Compound; System; Functional; Result
intermediate in the aqueous oxidation of the Si-C bond of SiF3-CH2SiH3 (a cluster model of SiC or SiCO) by H2O2; "3 further explicit waters, etchant at 1 mol/L, multistep oxidation; at this point: adduct"; ωB97M-V/SMD//B3LYP-D4; "WBI(Si–C_leaving) 0.76; intrinsic atomic orbital (IAO) charge on the Si center 1.92 e; IAO charge q(C) of the leaving atom -1.13 e; new-bond Si–O Wiberg index 0.47"
first transition state in the aqueous cleavage of the Si-C bond of Si(OH)2-CH2 in the ring Si(OH)2CH2(SiH2CH2) (a cluster model of SiC or SiCO) by OH⁻; "3 further explicit waters, etchant at 1 mol/L, associative path; at this point: Si-O forms"; ωB97M-V/SMD//B3LYP-D4; "WBI(Si–C_leaving) 0.75; intrinsic atomic orbital (IAO) charge on the Si center 1.66 e; IAO charge q(C) of the leaving atom -1.11 e; Wiberg bond order of the Si–O bond being formed 0.23"
intermediate in the aqueous cleavage of the Si-C bond of Si(OH)2F-CH3 (a cluster model of a low-k organosilicate) by water (helped by NH3); "3 further explicit waters, etchant at 1 mol/L, associative path; at this point: adduct"; ωB97M-V/SMD//B3LYP-D4; "WBI(Si–C_leaving) 0.76; intrinsic atomic orbital (IAO) charge on the Si center 1.81 e; IAO charge q(C) of the leaving atom -0.93 e"
first transition state in aqueous cleavage of the Si-C bond of Si(OH)3-CH3 (cluster model of a low-k organosilicate) by HF; "4 further explicit waters, etchant at 1 mol/L, associative path; at this point: Si-F forms and 2 H transfers"; ωB97M-V/SMD//B3LYP-D4; "WBI(Si–C_leaving) 0.78; intrinsic atomic orbital (IAO) charge on the Si center 1.82 e; IAO charge q(C) of the leaving atom -0.93 e; Wiberg bond order of the Si–F bond being formed 0.39"